Simulation summary

r2SCAN meta-GGA gives a Zn atom (bonded to 4 O; 2.80 Å from the defect) at an O vacancy holding two H (charge +2; as one H on metal and a hydroxyl; the missing O was bonded to 2 In and 1 Ga; nearest metals Ga at 1.9 Å, In at 2.0 Å, In at 2.3 Å, Ga at 3.3 Å and Zn at 3.6 Å) in amorphous InGaZnO4 quenched at 3 K/ps (remark: not checked against measurements; a learned potential made the glass; without the cell's charged background, about 0.2 eV higher per unit of positive charge; with the core hole its sign may differ) a Zn 1s BE shift (initial state only) vs. mean Zn BE of the defect-free film of 0.10 eV and an initial-state ΔBE(Zn 1s) vs. the same atom without the defect of 0.57 eV.